Computed values

transition-state theory on r2SCAN+rVV10 gives the reaction [C4H10O3Si]H* + Hf(NMe2)4 → [C4H10O3Si]Hf(NMe2)3* + HNMe2 (Hf(NMe2)4 = tetrakis(dimethylamido)hafnium) at a full inhibitor layer of butyltrihydroxysilane (bound by Si(nBu)(OH)3 + OH* → SiC4H11O3* + H2O; 4.2 per nm²), less one molecule per cell, on non-crystalline HfO2 with 6.7 surface OH groups per square nanometer (supercell area 1.19 nm², p_gas = 10 Pa) (remark: not checked against measurements; one patch of a glass that a learned potential made; the reference layer relaxed to a lower form; with estimated vibrations) a Arrhenius activation energy of the reaction from the adsorbed state (250 °C) of 0.09 eV, a log10 of the prefactor of the reaction from the adsorbed state in s⁻¹ (250 °C) of 10.4, a log10 of the rate constant of the reaction from the adsorbed state in s⁻¹ (250 °C) of 9.5, a log10 of the reverse rate constant in s⁻¹ (250 °C) of 6.9 and a log10 of the reaction probability per collision (250 °C) of -1.2.